DFT results

rev-vdW-DF2 run on PF adsorbed on Ir(111) finished: shortest bond from adsorbate P to surface Ir = 2.24 Å, F-P bond length within the adsorbate = 1.59 Å
rev-vdW-DF2 run on PH3(ads) on IrAl(110) with Al/Ir termination finished: shortest bond from adsorbate P to surface Ir = 2.26 Å, P-H bond length within the adsorbate = 1.42 Å